DFT results

At the DFT-PBEsol level, monoclinic CuYSTe (010) [#14] (3.7 Å thick film) shows a γ_surf of 0.7 J/m2.
According to DFT-PBEsol, cubic AuBa2Sb (110) [#225] (11.5 Å thick film) has a γ_surf of 0.5 J/m2.
At the HSE12 level, monoclinic BeCsCl3 (110) [#12] (20.9 Å thick film) (remark: doubtful: it includes the strain energy of another functional's geometry) shows a γ_surf of 0.1 J/m2.
According to HISS, monoclinic Ti3Hf2Ge4 (010) [#14] (6.8 Å thick film) (remark: doubtful: it includes the strain energy of another functional's geometry) has a γ_surf of 2.3 J/m2.